Computed values

Calculations on Sb substituting for S (SbS) in 1T-PtS2 (dopant: Sb, 8.33%) with rVV10 yield a calculated HOMO-LUMO gap of 0.000 eV.
With HSE06, we obtain for Ga substituting for Zn (GaZn) in MnZnCa3O6 (R-3c) (1 out of 4) (remark: not the ground state) a calculated HOMO-LUMO gap of 1.257 eV, a net magnetic moment of the simulation cell (spin only) of 11 Bohr magnetons and a highest spin moment of any atom of 2.932 Bohr magnetons.
With HSE06, we obtain for Ti substituting for Bi (TiBi) (site 2 of 3) in Bi2S3 (P-1) (1 out of 12) a calculated HOMO-LUMO gap of 1.257 eV, a net magnetic moment of the simulation cell (spin only) of 1 Bohr magnetons and a highest spin moment of any atom of 0.880 Bohr magnetons.
With PBEsol, we obtain for a neutral N vacancy (VN) in ThRaN2 (P63/mmc) (supercell of 32 atoms) a calculated HOMO-LUMO gap of 0.000 eV.
Calculations on As substituting for O (As_O) (2-fold site) in alpha-V2O5 (1 out of 20) with HSE06 yield a calculated HOMO-LUMO gap of 0.964 eV, a net magnetic moment of the simulation cell (spin only) of 5 Bohr magnetons and a highest spin moment of any atom of 1.036 Bohr magnetons.
With r2SCAN+rVV10, we obtain for Ir substituting for Sn (IrSn) in rock-salt SnTe (1 out of 16) a calculated HOMO-LUMO gap of 0.000 eV.
With r2SCAN, we obtain for a neutral Sb vacancy (VSb) in full-Heusler AuBa2Sb (supercell of 32 atoms) a calculated HOMO-LUMO gap of 0.000 eV.
Calculations on a neutral Al vacancy (VAl) in Na2H4AlO4Cl (P4/nmm) (supercell of 48 atoms) with HSE06 yield a calculated HOMO-LUMO gap of 2.858 eV, a net magnetic moment of the simulation cell (spin only) of 1 Bohr magnetons and a highest spin moment of any atom of 0.411 Bohr magnetons.
Calculations on P substituting for Sn (PSn) (site 1 of 4) in ordered Si0.5Sn0.5 (P3m1) (1 out of 16) with DD-r2SCANH yield a calculated HOMO-LUMO gap of 0.000 eV.
With AM05, we obtain for a neutral Al vacancy (VAl) in C15 Al2Pu (supercell of 24 atoms) a calculated HOMO-LUMO gap of 0.000 eV.
With N12-SX, we obtain for NiCrF6 (R-3) a calculated HOMO-LUMO gap of 2.555 eV and a highest spin moment of any atom of 1.776 Bohr magnetons.
Calculations on a neutral In-on-P antisite defect (InP) (site 1 of 3) in AlIn5P4Sb2 (Pmm2) (supercell of 24 atoms) with HSE06 yield a calculated HOMO-LUMO gap of 0.000 eV and a highest spin moment of any atom of 0.000 Bohr magnetons.